DFT results

ferroelectric LiTaO3 [R3c], W on Li's site
functional: r2SCAN with HSE06 band edges
remark: spin-orbit coupling matters here, and is left out; less sure for a partly filled d or f shell; the host's gap is unsure
(2+/+) thermodynamic transition level above the valence band edge: 4.17 eV
(2+/+) thermodynamic transition level below the conduction band edge: 1.26 eV
(+/−) thermodynamic transition level above the valence band edge: 4.37 eV
(+/−) thermodynamic transition level below the conduction band edge: 1.07 eV

Ag on S's site in free-standing monolayer 2H-MoS2
functional: rev-vdW-DF2
remark: such values missed their lab check
(+/0) thermodynamic transition level above the valence band edge: 0.63 eV
(+/0) thermodynamic transition level below the conduction band edge: 1.10 eV
ε(+1/0) − E_vac: -5.53 eV
(0/−) thermodynamic transition level above the valence band edge: 1.61 eV
(0/−) thermodynamic transition level below the conduction band edge: 0.12 eV
ε(0/-1) − E_vac: -4.55 eV

indium gallium zinc oxide InGaZnO4 [P2/m], substitutional vanadium impurity at the gallium site, cation-ordered structure, total magnetic moment 0 μB for q = +2 and 1 μB for q = +1
functional: HSE06 hybrid DFT
(2+/+) thermodynamic transition level above the valence band edge: 1.54 eV
(2+/+) thermodynamic transition level below the conduction band edge: 1.48 eV

Al2MgO4 spinel [Fd-3m], sodium interstitial
functional: HSE06 + a hydrogenic model with r2SCAN's band mass
remark: a lower state may be missing; the host's gap may be too narrow; this method missed its lab check
(+/0) thermodynamic transition level above the valence band edge: 7.10 eV
(+/0) thermodynamic transition level below the conduction band edge: 0.08 eV